* titanium dioxide (100) (P4$_2$/mnm) deposited on sodium iodide (100) (Fm$\bar{3}$m): r²SCAN+rVV10 work per unit area to separate the interface into two free surfaces 0.443 J m⁻², d$_{min}$ (film–substrate) 2.33 Å, interface dipole (ID) 0.498 eV
* magnesium selenide (100) (Fm$\bar{3}$m) on top of lead titanate (100) (Pm$\bar{3}$m), fit 2: r²SCAN+rVV10 with HSE06 band edges valence band offset (film relative to the substrate) 1.58 eV, conduction band offset (film relative to the substrate) 1.41 eV
* Im-3m Na(110) on Pm-3m CoAl(111), fit 4: r²SCAN+rVV10 work per unit area to separate the interface into two free surfaces 1.52 J m⁻², d$_{min}$ (film–substrate) 2.64 Å, contact potential difference -1.53 eV
* Fd-3m LaRu2(110) on Pnma Bi2S3(100): r²SCAN+rVV10 d$_{min}$ (film–substrate) 2.28 Å, interface dipole (ID) -0.873 eV
* scandium monogermanide (010) (Cmcm) deposited on zinc orthostannate (001) (Imma) [spinel (100)]: r²SCAN+rVV10 d$_{min}$ (film–substrate) 1.96 Å, interface dipole (ID) -0.742 eV
* CuCdAlTe$_3$ [Cm]: DD-RSH-CAM with spin-orbit coupling computed DD-RSH-CAM minimum direct gap minus fundamental gap 0.00 eV
* alpha-GaO(OH) [Pnma], (100) surface: r²SCAN+rVV10 ionization energy 7.80 eV
* Cmcm ScSi(010) on I-42d CuAlSe2(110): r²SCAN+rVV10 with HSE06 band edges (remark: this method failed a lab check: a barrier's change between two metals on one substrate) Schottky barrier height for electrons 1.05 eV, Schottky barrier height for holes 1.26 eV
* Fm-3m Ir(110) on Fd-3m La2Hf2O7(110): r²SCAN+rVV10 d$_{min}$ (film–substrate) 2.01 Å, interface dipole (ID) 1.80 eV
* I4/mmm In(101) on P63/mcm Ta5N6(0001), fit 4: r²SCAN+rVV10 work per unit area to separate the interface into two free surfaces 1.99 J m⁻², d$_{min}$ (film–substrate) 2.86 Å, contact potential difference 0.0779 eV
* Cd$_{0.625}$Zn$_{0.375}$Se/Zn$_{0.4375}$Mg$_{0.5625}$S$_{0.4375}$Se$_{0.5625}$ heterostructure, pseudomorphic on InP(001): HSE06 + spin-orbit coupling conduction band offset (second layer relative to the first layer) 0.845 eV, valence band offset (first layer relative to the second layer) 0.562 eV, computed bandgap of the first layer 1.62 eV, computed bandgap of the second layer 3.03 eV
* germanium dioxide (101) (P4$_2$/mnm) deposited on manganese titanate (0001) (R$\bar{3}$): r²SCAN+rVV10 work per unit area to separate the interface into two free surfaces 0.904 J m⁻², d$_{min}$ (film–substrate) 2.10 Å, interface dipole (ID) 0.955 eV